First-principles data

wurtzite aluminum nitride in P6$_{3}$mc, Si–Ti complex ($\mathrm{Si_{Al}}$–$\mathrm{Ti_{Al}}$), charge 0, C1 symmetry, atom: the defect's Si, with 4 N as neighbours | HSE06 at r²SCAN's lattice | single-atom (Einstein) wavenumber (stiffest axis, with all other atoms held): 599 cm-1
4H-silicon carbide, F–Ti complex ($\mathrm{F_{C}}$–$\mathrm{Ti_{Si}}$), 4H polytype, charge 0, C1 but nearly Cs symmetry, atom: the defect's F, with 1 Si and 1 Ti as neighbours | r2SCAN | single-atom (Einstein) wavenumber (stiffest axis, with all other atoms held): 737 cm-1 | single-atom (Einstein) wavenumber (middle axis, with all other atoms held): 225 cm-1 | single-atom (Einstein) wavenumber (softest axis, with all other atoms held): 169 cm-1